With DFT (PBEsol), we obtain for the (10-10) facet of AuPd2RhSc4 in R-3m (slab thickness = 5.3 Å) a density of states within about 0.2 eV of the Fermi energy of 0.743 states/eV per atom.
With v2-sregTM, we obtain for the (110) facet of PdScMg2 in F-43m (slab thickness = 7.1 Å) a density of states within about 0.2 eV of the Fermi energy of 0.860 states/eV per atom.
Calculations on AlGaAu2Ba in I-4m2 with DFT (PBEsol) yield a density of states within about 0.2 eV of the Fermi energy of 0.593 states/eV per atom.
With optB88-vdW, we obtain for Ta8Pt in I4/mmm a density of states within about 0.2 eV of the Fermi energy of 0.726 states/eV per atom.
Calculations on W4TaTi in Cmmm with DFT-LDA yield a density of states within about 0.2 eV of the Fermi energy of 0.652 states/eV per atom.
Calculations on the (001) facet of Sn6Rh4Ba in I-42m (slab thickness = 9.6 Å) with optB88-vdW yield a density of states within about 0.2 eV of the Fermi energy of 0.576 states/eV per atom.
Calculations on the (100) facet of InPd2La2 in P4/mbm (slab thickness = 3.9 Å) with HSE06 hybrid DFT (remark: doubtful) yield a density of states within about 0.2 eV of the Fermi energy of 0.570 states/eV per atom.
With vdW-DF3-opt1, we obtain for InZnHfSc in P4mm a density of states within about 0.2 eV of the Fermi energy of 0.764 states/eV per atom and a mean Fermi speed of 2.436 10⁵ m/s.